First-principles data

Calculations on Hg2AsF in P-6m2 (-1.5% biaxial strain in the (0001) plane) with PBE yield a calculated band gap Eg of 0.0 eV.
With HSE06@PBE, we obtain for a sheet of In2SeS (+1.2% uniaxial strain along a shortest lattice vector) (remark: doubtful) an electron affinity χ of 4.4 eV.
Calculations on TaWN2 in Amm2 with PBEsol yield a calculated band gap Eg of 0.0 eV.
With PBE, we obtain for SnSiO4 in Cmmm (+1.6% biaxial strain in the (001) plane) a ΔE vs. the undeformed cell of 5.579 meV per atom and an average of the two in-plane principal stresses (tension taken as positive) of 5.661 GPa.
With revPBE, we obtain for InGa5N6 in Cm (remark: doubtful: it includes the strain energy of another functional's geometry) a formation energy of -0.2 eV atom⁻¹.
Calculations on L11 NiCu in R-3m (-3.6% biaxial strain in the (0001) plane, other dimensions held) with PBEsol (remark: doubtful) yield a magnetization M of 0.0 Bohr magnetons per atom.
Calculations on fluorite-type Al2Cu with PET-OMAD-S (machine-learned potential) yield a min. optical phonon freq. at Γ (imag. as negative) of 260.2 cm⁻¹.
Calculations on Ge in Ia-3 (-1% biaxial strain in the (111) plane) with GFN1-xTB (tight binding) yield an average DOS within approximately ±0.2 eV of the Fermi level of 0.181 states/eV per atom, a ΔE vs. the undeformed cell of 1.635 meV per atom and an average of the two in-plane principal stresses (tension taken as positive) of -1.163 GPa.